DFT results

- ThCr2Si2-type CeNi$_{2}$As$_{2}$: WC (remark: doubtful) average DOS within approximately ±0.2 eV of the Fermi level 1.173 states/eV per atom, electron spin polarization in an energy window around E$_{F}$ 36.85 %, highest spin magnetic moment among all atomic sites 0.319 μB